## Ta4Co5As5 (I-4), Sn_As center, Wyckoff position 8g (0.09, 0.21, 0.75), chemical potential limit giving the lowest defect formation energy
r²SCAN with HSE06 band edges results
remark: further charges may be stable
formation energy in the 0 charge state with the Fermi level at the valence band maximum: 0.74 eV
formation energy in the -1 charge state with the Fermi level at the valence band maximum: 1.70 eV

## CsAs2Se3 (Pnma), interstitial H, in the growth that favours it most
r²SCAN+rVV10 with HSE06 band edges results
formation energy in the +1 charge state with the Fermi level at the valence band maximum: 0.44 eV
formation energy in the -1 charge state with the Fermi level at the valence band maximum: 2.28 eV